formula & functional & remark & result \\
\hline
a-Si$_{34}$B$_{1.8}$O$_{51.4}$N$_{12.8}$ & r2SCAN+rVV10 & a learned potential made the glass; the cells have voids & harmonic vibrational heat capacity per unit mass at 500 K 0.976 J/(g K); harmonic vibrational heat capacity per unit mass at 600 K 1.04 J/(g K) \\
a-Hf$_{25}$Si$_{13.5}$O$_{30.8}$N$_{30.8}$ & r2SCAN+rVV10 & a learned potential made the glass & harmonic vibrational heat capacity per unit mass at 500 K 0.368 J/(g K); harmonic vibrational heat capacity per unit mass at 600 K 0.385 J/(g K) \\
a-Al-B-Mg-O (cation ratio Al:B:Mg = 62:32:6) & r2SCAN+rVV10 & a learned potential made the glass & harmonic vibrational heat capacity per unit mass at 500 K 1.08 J/(g K); harmonic vibrational heat capacity per unit mass at 600 K 1.15 J/(g K) \\
a-Hf$_{30.4}$Al$_{9.6}$O$_{30}$N$_{30}$ & r2SCAN+rVV10 & a learned potential made the glass & harmonic vibrational heat capacity per unit mass at 100 K 0.113 J/(g K); harmonic vibrational heat capacity per unit mass at 150 K 0.168 J/(g K); harmonic vibrational heat capacity per unit mass at 200 K 0.214 J/(g K); harmonic vibrational heat capacity per unit mass at 250 K 0.250 J/(g K); harmonic vibrational heat capacity per unit mass at 300 K 0.277 J/(g K); harmonic vibrational heat capacity per unit mass at 400 K 0.313 J/(g K) \\
amorphous GeTe & r2SCAN+rVV10 & a learned potential made the glass & harmonic vibrational heat capacity per unit mass at 500 K 0.246 J/(g K); harmonic vibrational heat capacity per unit mass at 600 K 0.247 J/(g K) \\
amorphous Al37Si34La29 oxide & r2SCAN+rVV10 & a learned potential made the glass & harmonic vibrational heat capacity per unit mass at 500 K 0.646 J/(g K); harmonic vibrational heat capacity per unit mass at 600 K 0.678 J/(g K) \\
amorphous indium-silicon-selenium (19 at.% In, 17 at.% Si and 64 at.% Se) & r2SCAN+rVV10 & a learned potential made the glass & harmonic vibrational heat capacity per unit mass at 500 K 0.314 J/(g K); harmonic vibrational heat capacity per unit mass at 600 K 0.317 J/(g K) \\
amorphous Ta/Al-doped HfO$_2$ (17 cation % Ta and 6 cation % Al) & r2SCAN+rVV10 & a learned potential made the glass & harmonic vibrational heat capacity per unit mass at 100 K 0.117 J/(g K); harmonic vibrational heat capacity per unit mass at 150 K 0.174 J/(g K); harmonic vibrational heat capacity per unit mass at 200 K 0.220 J/(g K); harmonic vibrational heat capacity per unit mass at 250 K 0.255 J/(g K); harmonic vibrational heat capacity per unit mass at 300 K 0.280 J/(g K); harmonic vibrational heat capacity per unit mass at 400 K 0.314 J/(g K) \\
a-Ta-La-Hf-O (cation ratio Ta:La:Hf = 39:33:28) & r2SCAN+rVV10 & a learned potential made the glass & harmonic vibrational heat capacity per unit mass at 500 K 0.342 J/(g K); harmonic vibrational heat capacity per unit mass at 600 K 0.352 J/(g K) \\
amorphous Al45B27Si23Ba5 oxide & r2SCAN+rVV10 & a learned potential made the glass; the cells have voids & harmonic vibrational heat capacity per unit mass at 100 K 0.260 J/(g K); harmonic vibrational heat capacity per unit mass at 150 K 0.404 J/(g K); harmonic vibrational heat capacity per unit mass at 200 K 0.528 J/(g K); harmonic vibrational heat capacity per unit mass at 250 K 0.633 J/(g K); harmonic vibrational heat capacity per unit mass at 300 K 0.721 J/(g K); harmonic vibrational heat capacity per unit mass at 400 K 0.852 J/(g K) \\
cobalt-zirconium-molybdenum-silicon metallic glass (60 at.% Co, 12 at.% Zr, 8 at.% Mo and 20 at.% Si) & DFT (r2SCAN) & a learned potential made the glass & harmonic vibrational heat capacity per unit mass at 500 K 0.403 J/(g K); harmonic vibrational heat capacity per unit mass at 600 K 0.408 J/(g K) \\
a-Ta-Hf-Ti-O (cation ratio Ta:Hf:Ti = 70:17:13) & r2SCAN+rVV10 & a learned potential made the glass & harmonic vibrational heat capacity per unit mass at 500 K 0.365 J/(g K); harmonic vibrational heat capacity per unit mass at 600 K 0.378 J/(g K) \\